When RbLi2OCl (P4/mmm) is calculated with PBEsol, the electron effective mass is 0.48 electron masses.

We ran r2SCAN on Li6PO5F (F-43m) and found that its electron effective mass is 0.65 electron masses.

When Cs3AgF4 (Immm) is calculated with PBEsol, the electron effective mass is 0.61 electron masses.

We ran PBEsol on Cs2Te5 (C2/m) (remark: doubtful: the gap is so narrow that the bands may be inverted) and found that its electron effective mass is 0.11 electron masses.

We ran PBEsol+D3 on NaSrCO3F (P-6m2) and found that its electron effective mass is 0.67 electron masses.

When CsRbSiH6 (F-43m) is calculated with OFR2, the electron effective mass is 0.45 electron masses.

We ran MN15-L on Cs2LiRhBr6 (P-3m1) and found that its electron effective mass is 1.19 electron masses.

When BaSrAuP (F-43m) is calculated with r2SCAN, the electron effective mass is 0.17 electron masses.